{"compound": "Zr2Nb2CN3", "space_group": "P4mm, #99", "method": "GGA-PBEsol", "lowest optical phonon at the zone centre (negative if imaginary) [cm⁻¹]": 133.9}
{"compound": "AgAlTe2", "space_group": "Pmn21", "method": "GGA-PBEsol", "lowest optical phonon at the zone centre (negative if imaginary) [cm⁻¹]": 22.31}
{"compound": "LaLuScMg3", "space_group": "I4/mmm, #139", "method": "r²SCAN", "lowest optical phonon at the zone centre (negative if imaginary) [cm⁻¹]": 54.53}
{"compound": "ordered In1.5Al1.5NSb2", "space_group": "P3m1, #156", "method": "GGA-PBEsol", "lowest optical phonon at the zone centre (negative if imaginary) [cm⁻¹]": -141.9}
{"compound": "Y5Co4Cu", "space_group": "P4/mmm, #123", "method": "r²SCAN", "lowest optical phonon at the zone centre (negative if imaginary) [cm⁻¹]": 47.93}
{"compound": "SrCaNBr", "space_group": "P-3m1, #164", "method": "GGA-PBEsol", "lowest optical phonon at the zone centre (negative if imaginary) [cm⁻¹]": 51.33, "mean electronic relative permittivity": 5.131, "long-wavelength refractive index (mean over directions)": 2.265, "birefringence (extraordinary less ordinary index)": -0.037}
{"compound": "ordered Ge0.4Sn0.6", "space_group": "R3m, #160", "method": "PET-MAD-S 1.6 (machine-learned potential)", "lowest optical phonon at the zone centre (negative if imaginary) [cm⁻¹]": 28.19}
{"compound": "GaSBr", "space_group": "C2/m, #12", "method": "PET-OMat-S+D3(BJ) (machine-learned potential)", "lowest optical phonon at the zone centre (negative if imaginary) [cm⁻¹]": 41.67}
{"compound": "Ti3Cu2Al3", "space_group": "P3m1, #156", "method": "PET-OMat-S (machine-learned potential)", "lowest optical phonon at the zone centre (negative if imaginary) [cm⁻¹]": 90.93}
{"compound": "Ag2GaBSe4", "space_group": "I-4, #82", "method": "PET-OMAD-S (machine-learned potential)", "lowest optical phonon at the zone centre (negative if imaginary) [cm⁻¹]": 24.75, "mean lattice thermal conductivity at 300 K [W/(m K)]": 0.966, "lattice thermal conductivity across the c axis at 300 K [W/(m K)]": 1.033, "lattice thermal conductivity along the c axis at 300 K [W/(m K)]": 0.833, "mean lattice thermal conductivity at 300 K with a single isotope of each element [W/(m K)]": 0.975}
{"compound": "Ca2Co4B4ON", "space_group": "Cmmm, #65", "system": "uniaxially strained by +2.4% along [100]", "method": "GGA-PBEsol", "lowest optical phonon at the zone centre (negative if imaginary) [cm⁻¹]": 165.3}
{"compound": "TaTiGe2Si2", "space_group": "Amm2, #38", "method": "GGA-PBEsol", "lowest optical phonon at the zone centre (negative if imaginary) [cm⁻¹]": 109.0, "electron-phonon coupling constant λ": 0.454, "electrons' mean free path at 300 K [nm]": 6.350}
{"compound": "NaLi3TiS4", "space_group": "P-43m, #215", "method": "PET-MAD-S 1.6 (machine-learned potential)", "lowest optical phonon at the zone centre (negative if imaginary) [cm⁻¹]": 114.7}
{"compound": "Pt3Pd", "space_group": "I4/mmm, #139", "system": "under biaxial strain of +3% in the (001) plane", "method": "HSE", "lowest optical phonon at the zone centre (negative if imaginary) [cm⁻¹]": 70.43}
{"compound": "Cs2AlH5", "space_group": "P4/mmm, #123", "method": "r²SCAN", "lowest optical phonon at the zone centre (negative if imaginary) [cm⁻¹]": 53.67}
{"compound": "MnFeF6", "space_group": "R-3, #148", "method": "GGA-PBEsol", "remark": "not the ground state", "lowest optical phonon at the zone centre (negative if imaginary) [cm⁻¹]": 21.20}